r2SCAN+U gives Sr2V3O9 (space group Cc) a shear modulus G of 40 GPa and a Young's modulus E of 104 GPa. DFT (r2SCAN) predicts that BaHf6N9 (space group P-31m) has a density of 8.81 g/cc, a decomposition energy (negative if stable) of 81 meV/atom, an atomization energy per atom of 6.90 eV atom⁻¹ and a DOS at E<sub>F</sub> of 0.36 per eV per atom. r2SCAN+rVV10 predicts that a (111) slab of Ga<sub>2</sub>InOs (space group P-42<sub>1</sub>m, tetragonal) (remark: may be polar) has a γ<sub>surf</sub> of 1.5 J m⁻². DFT (r2SCAN) predicts that the (010) surface of SrCo2F6 (space group Cm) has a γ<sub>surf</sub> of 0.6 J m⁻².